Task: estimate the r2SCAN+rVV10//rev-vdW-DF2 result for the adsorption system AlH3(N(CH3)3) on molybdenum (110) (remark: the same calculation in rev-vdW-DF2 missed its lab check on binding energies; some starts fell apart, so it may be short-lived).
Answer: ΔG of adsorption at 200 °C and a pressure of 10 Pa, harmonic adsorbate model -2.62 eV, ΔG of adsorption at 300 °C and a pressure of 10 Pa, harmonic adsorbate model -2.35 eV and ΔG of adsorption at 400 °C and a pressure of 10 Pa, harmonic adsorbate model -2.09 eV